Simulation summary

Within r²SCAN, a two-dimensional crystal of SnPtSe₂S₂ is found to have an ionization energy of 5.72 eV.
a Ga₂NAs(112̄0) slab (R3m) (film thickness 5.5 Å) was studied in PBE, where its ionization energy equals 4.92 eV.
Within HSE06, a sheet of InSb2Se4Br is found to have an ionization energy of 5.96 eV.
a scandium(III) oxide(112̄0) slab (R3m) (film thickness 8.5 Å) was studied in PW91, where its ionization energy equals 5.10 eV.
A (101̄0)-oriented film of zinc telluride (ca. 11 Å thick, outermost tellurium exchanged for sulfur) was studied in PBE, where its ionization energy equals 5.39 eV.
Within PW91, the (001) surface of θ-Al2O3 (C2/m) (22.0 Å film) is found to have an ionization energy of 6.62 eV.
a rhombohedral yttrium oxide fluoride(0001) slab (film thickness 6.3 Å) was studied in PBE, where its ionization energy equals 6.06 eV.
Within PBE+D3(BJ), an In₄GaSb₅(112̄0) slab (R3m) (film thickness 7.0 Å) is found to have an ionization energy of 4.60 eV.
A two-dimensional crystal of W₃S₄Se₂ (Cm) (1 monolayer) was studied in HSE06@PBE (remark: doubtful), where its ionization energy equals 5.40 eV.
Within LDA, a two-dimensional crystal of ZrSn₂PtSe₈ (P2/m) (number of layers: 2) is found to have an ionization energy of 5.91 eV.
a zinc-blende SiGe(110) slab (film thickness: 3.9 Å, termination: H) was studied in rSCAN, where its ionization energy equals 5.20 eV.
an antimony(III) phosphate(010) slab (P2₁/m) (film thickness 7.3 Å) was studied in PBE+D3, where its ionization energy equals 6.86 eV.
a Cd₅S₂SeTe₂(112̄0) slab (R3m) (film thickness 8.7 Å) was studied in PBE, where its ionization energy equals 5.33 eV.
Within PBEsol+D3(BJ), a two-dimensional crystal of CdI2-type tin(IV) selenide (number of layers: 2) is found to have an ionization energy of 5.87 eV.
Within PBE, a Cd₃ZnSe₂Te₂(010) slab (Cm) (film thickness 11.1 Å) is found to have an ionization energy of 5.42 eV.
an AgAlSSe(010) slab (Cc) (film thickness 12.2 Å) was studied in HSE06, where its ionization energy equals 6.47 eV.
Within WC, the (10-10) surface of wurtzite ZnS (P63mc) (9.8 Å film) is found to have an ionization energy of 5.85 eV. Experiment gives ZnS (phase not stated) an ionisation energy of 7.6 eV.
Within PBE, an Al₄GeO₈(001) slab (C2/m) (film thickness 15.1 Å) is found to have an ionization energy of 6.62 eV.
A two-dimensional crystal of 2H-WSSe (number of layers: 3) was studied in r2SCAN+rVV10 (remark: doubtful), where its ionization energy equals 3.91 eV.
Within r2SCAN+D3(BJ), a two-dimensional crystal of bismuth telluride iodide (P6₃mc) (1 monolayer) (remark: doubtful) is found to have an ionization energy of 5.81 eV.
a dipotassium sulfide(111) slab (Fm3̄m) (film thickness 8.5 Å) was studied in TPSS, where its ionization energy equals 3.16 eV.
Within HSEsol, a titanium orthosilicate(100) slab (Cmmm) (film thickness 12.5 Å) is found to have an ionization energy of 8.78 eV.
Within LDA, a two-dimensional crystal of MgSn₂GeO₄ (remark: doubtful) is found to have an ionization energy of 5.54 eV.
an In₂PAs(112̄0) slab (R3m) (film thickness 10.6 Å) was studied in PBE+D3(BJ), where its ionization energy equals 4.94 eV.